{"compound": "amorphous Ga-Zn-O with Ga:Zn = 1:1", "system": "O atom (bonded to 1 Ga and 3 Zn; 3.93 Å from the defect) at interstitial H (charge -1; as a hydroxyl; nearest metals Ga at 2.2 Å, Ga at 2.4 Å, Zn at 2.4 Å, Zn at 2.6 Å and Zn at 2.7 Å)", "method": "r²SCAN", "remark": "such values missed their lab check; a learned potential made the glass; metals trap two of the electrons, and in HSE06 such forms are almost never as stable as charge +1; includes a lasting rearrangement of the glass", "NQCC C_Q for ¹⁷O [MHz]": -1.97, "quadrupolar asymmetry": 0.49}
{"compound": "Be(BH₄)₂ in the solid state", "system": "chain polymer in I41cd, Z(primitive) = 8", "method": "PBE0-D4//rev-vdW-DF2", "remark": "the same calculation in rev-vdW-DF2 missed its lab check on differences between like compounds; melting and decomposition are ignored", "log10 of the vapor pressure in Pa at -25 °C": -0.8, "log10 of the vapor pressure in Pa at 25 °C": 1.9, "log10 of the vapor pressure in Pa at 75 °C": 3.8, "T_sub at a vapor pressure of 1 Torr [K]": 303}
{"compound": "Ir", "space_group": "Fm-3m", "system": "coherent (111) twin boundary, compressed by 3% perpendicular to the plane, with the work term for that constant stress included", "method": "r²SCAN", "remark": "not checked against measurements", "planar fault energy [mJ/m²]": 201}
{"compound": "reaction of the HF₂⁻ anion with In(OH)₂(H₂O)–NHIn(OH)₂(H₂O) (model compound for InN) that cleaves the In–N linkage in water", "system": "1 M etchant, 3 more waters treated explicitly, bond from the metal to the incoming group forms first", "method": "PBE0-D3(BJ)/SMD//B3LYP-D4", "remark": "this method missed its lab check; includes the metal's uptake of water; the metal may hold too few waters; forms with a further bridge, which can be much lower, were left out", "relative Gibbs energy of the post-reaction complex (25 °C, separated reactants as zero) [kJ mol⁻¹]": -42.9}